Simulation summary

crystal; symmetry; system; method; remark; result
RbKAuAs; Amm2; -; DFT-r2SCAN; doubtful; "mean high-frequency relative permittivity 6.207; direction-averaged n(0) 2.491"
HfZrGe2O8; Cmmm; -; DFT-r2SCAN; -; cell volume per atom 11.0 Å3/atom
ErOF; P4/nmm; -; PBEsol+SOC; -; magnetic moment 0.95 μB per atom
Hf2VS3Se3; R3; -; DFT-HSE06; -; magnetic moment 0.13 μB per atom
Ga5In3Sb8; P3m1; -; MACE-MPA-0 (machine-learned potential); -; E_form -0.14 eV per atom
ZrCdGa2; P4/mmm; at 1.5 GPa; DFT (LDA); -; cell volume per atom 17.0 Å3/atom
YPdHgGe2; F222; -; DFT-r2SCAN; -; "unit cell dimension a 5.960 Å; lattice parameter b 5.991 Å; c-axis lattice parameter 11.05 Å; density 9.110 g/cm³; mean nearest-neighbour distance 2.653 Å; mean Hg–neighbor distance (8 nearest neighbors) 2.808 Å"
CdZn3SeTe3; Amm2; -; DFT-r2SCAN; -; electron effective mass m* 0.11 mₑ
InAl2GaBAs5; Cm; +2% (001) biaxial strain; DFT-PBEsol; -; "strain energy per atom 6.524 meV per atom; mean biaxial stress (tension positive) 2.363 GPa"
NbPd4; I4/m; -1.5% (001) biaxial strain; DFT-PBEsol; -; calculated band gap 0.00 eV
Cu2ZnCl4; I-42m; -; SCAN+rVV10; -; cell volume per atom 20.8 Å3/atom
NbRh2Al3; P4/mmm; under biaxial strain of +2% in the (001) plane, other dimensions fixed; DFT-r2SCAN; -; "mean density of states in a window of roughly ±0.2 eV centred on E_F 0.389 states/eV per atom; strain energy per atom 14.87 meV per atom; mean biaxial stress (tension positive) 7.884 GPa"